Simulation summary

| compound | symmetry | system | theory | remark | result |
|---|---|---|---|---|---|
| Y2Ge2O7 | C2/m, No. 12 | - | evGW0@r2SCAN | - | theoretical minimum direct band gap 6.811 eV |
| HfSnO4 | Cmmm | -2.25% biaxial strain in the (100) plane | r2SCAN | doubtful: two programs disagree under PBEsol | longest O bond length in the first coordination shell 2.075 Å |
| Sc3GaAl2N6 (scandium gallium aluminum nitride) | P-3m1, No. 164 | - | LDA | - | electron effective mass 0.39 m_0 |
| Sc-Bi compound Sc3Bi2 | R-3m, No. 166 | - | HSE06 | - | electronic density of states near the Fermi level (within about 0.2 eV) 0.825 states/eV per atom |